Calculated properties

formula  symmetry  case  method  remark  highest zone-center phonon frequency [cm-1]
cubic RbK2P  Fm-3m  -  DFT (r2SCAN)  without LO-TO splitting  138
rhombohedral Cs2RbMg3H9  R-3m  -1% uniaxial strain along [11-20]  SevenNet-0 (machine-learned potential)  without LO-TO splitting  1082
SnGeSeTe  R3m  at 0.5 GPa  DFT (PBEsol)  without LO-TO splitting  165
SbTe5  P2/m  +3% biaxial strain in the (001) plane  PET-OMAD-S (machine-learned potential)  without LO-TO splitting  134